When As on Ge's site at the extrinsic stacking fault on (111) in cubic Ge [Fd-3m] (defect charge of +1) is calculated with r²SCAN (VASP) (remark: not checked against measurements), the segregation energy (on the site nearest the fault plane, negative if bound) is -0.009 eV and the segregation energy (on the lowest site near the fault, negative if bound) is -0.031 eV. We ran RPBE on rescaled rev-vdW-DF2 geometries on Si_Ta in ε-TaN(10-11) (N termination, site depth 0.6 Å) (remark: the same calculation in rev-vdW-DF2 missed its lab check on pure metals; reference state: metastable, as a structure with a displaced host atom lies lower) and found that its segregation energy (from the like site 3.7 Å deep, negative if this site is favored) is -3.18 eV. We ran r²SCAN (VASP) on interstitial F at the intrinsic stacking fault on (111) in Al [Fm-3m] (remark: not checked against measurements) and found that its segregation energy (on the lowest site in the fault, negative if bound) is -0.013 eV. When interstitial He at the double Shockley stacking fault (6,2) on (0001) in hexagonal SiC [P6₃mc] (4H, Zhdanov sequence towards the Si face, q = 0) is calculated with HSE06 on r²SCAN geometries (VASP) (remark: not checked against measurements), the segregation energy (on the lowest site in or beside the fault, negative if bound) is 0.559 eV. We ran PBEsol on r²SCAN geometries on Mg on Mo's site at the coherent twin boundary on (112) in Mo [Im-3m] (remark: not checked against measurements) and found that its segregation energy (on the site nearest the fault plane, negative if bound) is 0.045 eV and its segregation energy (on the lowest site near the fault, negative if bound) is 0.013 eV. We ran r²SCAN (VASP) on S on As's site at the coherent twin boundary on (111) in GaAs [F-43m] (a rotation twin, charge +1) (remark: not checked against measurements; uncertain by about 0.005 eV from the potential step across the fault) and found that its segregation energy (on the site nearest the fault plane, negative if bound, from the side of the polar fault on which the guest's energy is lower) is -0.020 eV. When the Cu_Si defect 3.0 Å beneath the Co/Si-terminated (100) surface of CoSi is calculated with rev-vdW-DF2 (remark: this method missed its lab check on pure metals), the segregation energy (from the like site 4.4 Å deep, negative if this site is favored) is 0.03 eV. When Zr on Cu's site at the top of the slip by 1/2[1-10] on (110) in Cu [Fm-3m] is calculated with PBEsol on r²SCAN geometries (remark: not checked against measurements; the reference site may not be converged), the segregation energy (on the site nearest the fault plane, negative if bound) is -0.323 eV. We ran r²SCAN on interstitial Li at the extrinsic stacking fault on (0001) in GaN [P63mc] (charge +1) (remark: not checked against measurements) and found that its segregation energy (on the lowest site in or beside the fault, negative if bound, from the side of the polar fault on which the guest's energy is lower) is -0.250 eV. We ran r²SCAN on Cr on Al's site at the coherent twin boundary on (111) in Al3Sc [Pm-3m] (remark: not checked against measurements) and found that its segregation energy (on the site nearest the fault plane, negative if bound) is -0.070 eV and its change in the fault energy per 1% of sites (estimated for a dilute random solution) is -1.6 mJ/m². When interstitial C at the coherent twin boundary on (111) in cubic Rh [Fm-3m] is calculated with RPBE on r²SCAN geometries (remark: not checked against measurements), the segregation energy (on the lowest site in the fault, negative if bound) is 0.154 eV and the segregation energy (on the lowest site near the fault, negative if bound) is 0.016 eV. We ran RPBE on r²SCAN geometries on Ca on Ru's site at the coherent twin boundary on (10-11) in Ru [P63/mmc] (remark: not checked against measurements) and found that its segregation energy (on the tighter site in the fault plane, negative if bound) is 0.208 eV and its segregation energy (on the lowest site near the fault, negative if bound) is -0.592 eV. We ran PBEsol on r²SCAN geometries on W on Ti's site at the top of the slip by 1/2[1-10] on (110) in cubic TiN [Fm-3m] (remark: not checked against measurements) and found that its segregation energy (on the site nearest the fault plane, negative if bound) is -0.416 eV. When Se on P's site at the intrinsic stacking fault on (111) in cubic AlP [F-43m] (defect charge of +1) is calculated with HSE06 on r²SCAN geometries (VASP) (remark: not checked against measurements; uncertain by about 0.005 eV from the potential step across the fault), the segregation energy (on the site nearest the fault plane, negative if bound, from the side of the polar fault on which the guest's energy is lower) is 0.044 eV and the segregation energy (on the lowest site near the fault, negative if bound, from the side of the polar fault on which the guest's energy is lower) is -0.005 eV. When Se on Si's site at the intrinsic stacking fault on (111) in cubic Si [Fd-3m] (defect charge of 0) is calculated with HSE06 on r²SCAN geometries (VASP) (remark: not checked against measurements), the segregation energy (on the site nearest the fault plane, negative if bound) is -0.181 eV. We ran r²SCAN on Ag on Cd's site at the I2 stacking fault on (0001) in hexagonal CdS [P6₃mc] (defect charge of -1) (remark: not checked against measurements) and found that its segregation energy (on the site nearest the fault plane, negative if bound, from the side of the polar fault on which the guest's energy is lower) is 0.022 eV and its segregation energy (on the lowest site near the fault, negative if bound, from the side of the polar fault on which the guest's energy is lower) is -0.002 eV. We ran r²SCAN on W on Ti's site at the I2 stacking fault on (0001) in hexagonal Ti [P6₃/mmc] (remark: not checked against measurements) and found that its segregation energy (on the site nearest the fault plane, negative if bound) is -0.318 eV. When Mo on Ni's site at the antiphase boundary on (112) in NiAl [Pm-3m] (with a shift of 1/2[11-1]) is calculated with PBEsol on r²SCAN geometries (remark: not checked against measurements), the segregation energy (on the site nearest the fault plane, negative if bound) is -0.501 eV. We ran r²SCAN on P on W's site at the coherent twin boundary on (112) in cubic W [Im-3m] (remark: not checked against measurements) and found that its segregation energy (on the site nearest the fault plane, negative if bound) is -0.157 eV and its segregation energy (on the lowest site near the fault, negative if bound) is -0.693 eV. We ran r²SCAN on In on Cd's site at the intrinsic stacking fault on (111) in CdTe [F-43m] (charge +1) (remark: not checked against measurements) and found that its segregation energy (on the site nearest the fault plane, negative if bound, from the side of the polar fault on which the guest's energy is lower) is 0.006 eV and its segregation energy (on the lowest site near the fault, negative if bound, from the side of the polar fault on which the guest's energy is lower) is 0.001 eV. When Si on Re's site at the I2 stacking fault on (0001) in hexagonal Re [P6₃/mmc] is calculated with PBEsol on r²SCAN geometries (remark: not checked against measurements; the reference site may not be converged), the segregation energy (on the site nearest the fault plane, negative if bound) is 0.263 eV and the segregation energy (on the lowest site near the fault, negative if bound) is 0.000 eV. We ran RPBE on rescaled r²SCAN geometries (VASP) on Hf on Ag's site at the intrinsic stacking fault on (111) in cubic Ag [Fm-3m] (remark: not checked against measurements) and found that its segregation energy (on the site nearest the fault plane, negative if bound) is 0.021 eV and its segregation energy (on the lowest site near the fault, negative if bound) is 0.004 eV. When Mn on Ti's site at the stacking fault on (001) in orthorhombic TiSi₂ [Fddd] (1/4[110] shift, indexed in the cell with c > a > b) is calculated with r²SCAN (remark: not checked against measurements), the segregation energy (on the site nearest the fault plane, negative if bound) is -0.065 eV and the segregation energy (on the lowest site near the fault, negative if bound) is -0.084 eV. When Pt on Ir's site at the top of the slip by 1/6[11-2] on (111) in Ir [Fm-3m] is calculated with PBEsol on r²SCAN geometries (remark: not checked against measurements), the segregation energy (on the site nearest the fault plane, negative if bound) is -0.162 eV. When interstitial Na at the intrinsic stacking fault on (111) in cubic BN [F-43m] (defect charge of +1) is calculated with r²SCAN (remark: not checked against measurements), the segregation energy (on the lowest site in the fault, negative if bound, from the side of the polar fault on which the guest's energy is lower) is -1.995 eV. When Mg on In's site at the antiphase boundary on (110) in cubic InP [F-43m] (after a lateral shift from the ideal structure, charge state -1) is calculated with PBEsol on r²SCAN geometries (remark: not checked against measurements; the reference site may not be converged), the segregation energy (on the site nearest the fault plane, negative if bound) is 0.415 eV and the segregation energy (on the lowest site near the fault, negative if bound) is -0.067 eV. We ran PBEsol on r²SCAN geometries on As on O's site at the inversion domain boundary of the type IDB* on (10-10) in ZnO [P63mc] (charge -1) (remark: not checked against measurements) and found that its segregation energy (on the site nearest the fault plane, negative if bound) is 0.065 eV and its segregation energy (on the lowest site near the fault, negative if bound) is -0.015 eV. When the Te vacancy at the intrinsic stacking fault on (111) in ZnTe [F-43m] (charge 0) is calculated with HSE06 on r²SCAN geometries (remark: not checked against measurements; a lower structure may be missing), the segregation energy (on the site nearest the fault plane, negative if bound) is -0.002 eV. When interstitial O at the coherent twin boundary on (112) in cubic Nb [Im-3m] (after shear displacement parallel to the boundary plane, starting from the ideal structure) is calculated with PBEsol on r²SCAN geometries (remark: not checked against measurements; may be too low, as whole planes slid; may not be converged with the cell's size), the segregation energy (on the lowest site in the fault, negative if bound) is 0.162 eV. When Li on Ta's site at the top of the slip by 1/2[1-11] on (110) in cubic Ta [Im-3m] is calculated with PBEsol on r²SCAN geometries (remark: not checked against measurements), the segregation energy (on the site nearest the fault plane, negative if bound) is -0.191 eV. We ran PBEsol on r²SCAN geometries on Sc on Al's site at the I2 stacking fault on (0001) in AlN [P63mc] (charge 0) (remark: not checked against measurements) and found that its segregation energy (on the site nearest the fault plane, negative if bound) is 0.067 eV and its segregation energy (on the lowest site near the fault, negative if bound) is -0.017 eV. When the Ta vacancy at the stacking fault on (0001) in hexagonal TaSi₂ [P6₂22] (R = 1/6[2-1-10]) is calculated with RPBE on r²SCAN geometries (remark: not checked against measurements), the segregation energy (on the site nearest the fault plane, negative if bound) is 0.639 eV and the segregation energy (on the lowest site near the fault, negative if bound) is 0.267 eV.